Ga₃Lu, thin film exposing the (111) face, about 10 Å thick, with thallium in place of the outermost gallium; DFT-PBEsol; density of states within about 0.2 eV of the Fermi level: 0.468 states/eV per atom
ordered Sn₀.₂Ge₀.₈S₀.₂Te₀.₈ in Cm, neutral V_{Te} center (site 1 of 4), supercell size: 30 atoms; DFT-PBE; mean outward shift of the defect site's first shell of neighbours: -0.151 Å; largest shift of a host atom: 0.706 Å
Fe2P-type GePt₂ in P6̄2m; PET-OMAD-S (machine-learned potential); volume: 15 Å³/atom
Ni2InSb in Pmn21; DFT-PBEsol; volume: 16 Å³/atom
C15 HfW2 in Fd-3m; DFT-PBEsol; density of states within about 0.4 eV of the Fermi level: 0.453 states/eV per atom
TaVC in P3m1, (11-20) surface, 7.5 Å film; DFT-PBEsol; surface energy: 3.6 J/m2
HfSSe in C2/m, sheet, 3 layers; DFT (LDA); ionization potential: 5.9 eV
ordered K₂PbPBr₀.₅Cl₀.₅ in Immm; DFT-PBE (remark: doubtful: the k-mesh, or the interpolation on it, may be too coarse); highest zone-centre vibration of the computed cell: 278.3 cm⁻¹
NiCuAl2 in P4/mmm, (110) surface, 4.1 Å film; WC (remark: doubtful: it includes the strain energy of another functional's geometry); surface energy: 1.5 J/m2
AlGa₂NP₂ in Imm2, (100) surface plane, 7.3 Å thin film; PBE0@PBE; ionization potential: 6.0 eV
ordered Hf₀.₅Zr₀.₅N in C2/m, (010) surface plane, 6.4 Å thin film; DFT (r2SCAN) (remark: doubtful: it includes the strain energy of another functional's geometry); surface energy: 2.5 J/m2
ordered Sr₁.₅Ca₀.₅ZnN₂ in Amm2; DFT-PBEsol (remark: doubtful); mean electronic relative permittivity: 6.493; long-wavelength refractive index (mean over directions): 2.548